Simulation summary

MACE-MPA-0+D3(BJ) (machine-learned potential) predicts that monoclinic HfZrCl8 (P2, #3) has a VRH shear modulus G of 7.37 GPa and a VRH-averaged elastic modulus E of 18.71 GPa.
SevenNet-l3i5 (machine-learned potential) gives tetragonal Ca2ZrTiO6 (P4/mmm, #123) a VRH shear modulus G of 86.85 GPa, a VRH-averaged elastic modulus E of 222.0 GPa, an elastic stiffness constant C11 of 278.3 GPa, an elastic stiffness constant C12 of 138.2 GPa, an elastic stiffness constant C13 of 85.25 GPa and an elastic stiffness constant C33 of 326.1 GPa.
MACE-MPA-0 (machine-learned potential) predicts that trigonal Sc5InN6 (P-3m1, #164) has a VRH shear modulus G of 132.5 GPa, a VRH-averaged elastic modulus E of 320.8 GPa, an elastic stiffness constant C11 of 395.4 GPa, an elastic stiffness constant C12 of 100.4 GPa, an elastic stiffness constant C13 of 80.77 GPa and an elastic stiffness constant C33 of 350.4 GPa.
SevenNet-0 (machine-learned potential) predicts that triclinic barium digermanate (BaGe2O5) (P-1, #2) has a VRH shear modulus G of 43.44 GPa, a VRH-averaged elastic modulus E of 108.3 GPa, a ν_VRH of 0.247, a longitudinal sound velocity vl (polycrystalline) of 4.762 km/s, an aggregate shear-wave velocity VS of 2.762 km/s and a θD from elastic constants of 385.9 K.
MEAM (force field) predicts that Fe3Co4 (R-3m) has a VRH shear modulus G of 88.67 GPa, a VRH-averaged elastic modulus E of 235.2 GPa, an elastic stiffness constant C11 of 314.1 GPa, an elastic stiffness constant C12 of 143.4 GPa, an elastic stiffness constant C13 of 190.7 GPa and an elastic stiffness constant C33 of 385.2 GPa.
Tersoff (force field) gives zinc-blende SiGe a VRH shear modulus G of 56.96 GPa, a VRH-averaged elastic modulus E of 140.1 GPa and a total-energy difference E − E_P3m1 of -1.25 meV atom⁻¹.
MACE-MPA-0 (machine-learned potential) predicts that RhPtNi3Al10 (Pm) has a VRH shear modulus G of 56.66 GPa and a VRH-averaged elastic modulus E of 147.6 GPa.
PET-MAD-S 1.6 (machine-learned potential) predicts that tetragonal K2Ag2SeTe (P4mm, #99) has a VRH shear modulus G of 13.82 GPa, a VRH-averaged elastic modulus E of 35.70 GPa, an elastic stiffness constant C11 of 53.71 GPa, an elastic stiffness constant C12 of 9.71 GPa, an elastic stiffness constant C13 of 21.39 GPa and an elastic stiffness constant C33 of 43.90 GPa.
SevenNet-l3i5 (machine-learned potential) gives trigonal Ti2NbCN2 (P3m1, #156) a VRH shear modulus G of 141.4 GPa, a VRH-averaged elastic modulus E of 364.5 GPa, an elastic stiffness constant C11 of 461.8 GPa, an elastic stiffness constant C12 of 202.4 GPa, an elastic stiffness constant C13 of 197.2 GPa and an elastic stiffness constant C33 of 467.0 GPa.
SevenNet-l3i5 (machine-learned potential) gives rhombohedral BiInGa2O6 (R3, #146) a VRH shear modulus G of 52.57 GPa, a VRH-averaged elastic modulus E of 141.0 GPa, an elastic stiffness constant C11 of 247.9 GPa, an elastic stiffness constant C12 of 130.9 GPa, an elastic stiffness constant C13 of 96.66 GPa and an elastic stiffness constant C33 of 203.4 GPa.
PBE+D3(BJ) gives CdI2-type hafnium(IV) selenide a VRH shear modulus G of 27.15 GPa, a VRH-averaged elastic modulus E of 65.36 GPa, an elastic stiffness constant C11 of 120.7 GPa, an elastic stiffness constant C12 of 23.55 GPa and an elastic stiffness constant C13 of 8.92 GPa.
MACE-MPA-0 (machine-learned potential) predicts that cubic perovskite lead metastannate (Pm-3m, #221) has a VRH shear modulus G of 76.28 GPa, a VRH-averaged elastic modulus E of 195.4 GPa, an elastic stiffness constant C11 of 258.2 GPa, an elastic stiffness constant C12 of 93.35 GPa, an elastic stiffness constant C44 of 72.43 GPa and a ν_VRH of 0.281.
MACE-MPA-0 (machine-learned potential) predicts that orthorhombic dicesium trisulfide (Cs2S3) (Cmc21, #36) has a VRH shear modulus G of 4.19 GPa, a VRH-averaged elastic modulus E of 11.31 GPa, a ν_VRH of 0.350, a longitudinal sound velocity vl (polycrystalline) of 2.360 km/s, an aggregate shear-wave velocity VS of 1.133 km/s and a θD from elastic constants of 114.0 K.
MACE-MPA-0 (machine-learned potential) predicts that L12 LuAl3 has a VRH shear modulus G of 61.58 GPa, a VRH-averaged elastic modulus E of 147.0 GPa, an elastic stiffness constant C11 of 145.5 GPa, an elastic stiffness constant C12 of 47.22 GPa, an elastic stiffness constant C44 of 71.60 GPa and a ν_VRH of 0.194.
PET-OMat-S (machine-learned potential) gives monoclinic Pt2PdNiGe4 (Pm, #6) a VRH shear modulus G of 45.30 GPa, a VRH-averaged elastic modulus E of 121.8 GPa, a ν_VRH of 0.344, a longitudinal sound velocity vl (polycrystalline) of 4.181 km/s, an aggregate shear-wave velocity VS of 2.037 km/s and a θD from elastic constants of 269.9 K.
PBEsol+D3(BJ)-ATM predicts that NaMgP (P4/nmm) has a VRH shear modulus G of 26.18 GPa, a VRH-averaged elastic modulus E of 65.40 GPa, an elastic stiffness constant C11 of 95.21 GPa, an elastic stiffness constant C12 of 8.14 GPa and an elastic stiffness constant C13 of 25.23 GPa.